NaAg3I4 (P-43m) by PET-MAD-S 1.6 (machine-learned potential) → K0 22 GPa
Al2PtTa (No. 139) by PET-OMat-S (machine-learned potential) → K0 164 GPa
Al4P2AsSb (No. 111) by r2SCAN → K0 76 GPa
InYN2 (No. 44) by SevenNet-0 (machine-learned potential) → K0 155 GPa
PdNi (No. 129) by PET-OMat-S (machine-learned potential) → K0 179 GPa
Al2GaInO6 (No. 8) by SevenNet-0 (machine-learned potential) → K0 146 GPa
ordered Hg0.5Zn0.5Te (No. 115) by PBEsol+U → K0 46 GPa
Ti2LaKO6 (No. 225) by PBEsol → K0 193 GPa
ReGe2 (No. 139) by PBE → K0 165 GPa
In3Mg (No. 139) by LDA → K0 47 GPa
B2 AlSc by r2SCAN → K0 81 GPa
Ta4Ru2C3N3 (P-62m) by SevenNet-l3i5 (machine-learned potential) → K0 175 GPa
hexagonal cadmium(II) selenide by PBE → K0 45 GPa [experimental value: bulk modulus = 55 GPa]
ZnCa2O2Cl2 (No. 139) by SevenNet-0 (machine-learned potential) → K0 63 GPa
NiCoFe2 (No. 65) by MACE-MPA-0 (machine-learned potential) → K0 152 GPa
AlInAsSb (No. 25) by PBEsol → K0 54 GPa
BaCsClBr2 (No. 123), with the lattice vectors of CsPbClBr2 by MACE-MPA-0+D3(BJ) (machine-learned potential) → K0 35 GPa
Mn2PtNi (Pmmm) by PET-OMat-S (machine-learned potential) → K0 139 GPa
MnTiPb2O6 (No. 123) by MACE-MPA-0 (machine-learned potential) → K0 160 GPa
GaAl3As3Bi (No. 160) by LDA → K0 64 GPa
ordered Mg0.5Zn0.5O (No. 8) by SevenNet-l3i5 (machine-learned potential) → K0 120 GPa
HfN (hafnium(III) nitride) (No. 225), with the lattice vectors of TiN by CHGNet 0.3.0 (machine-learned potential) → K0 695 GPa [experimental value: unstrained HfN (rock salt, Fm-3m): bulk modulus = 306 GPa]
TaSiC2 (No. 186) by r2SCAN → K0 209 GPa
Ag6MgCl8 (No. 225) by GFN1-xTB (tight binding) → K0 56 GPa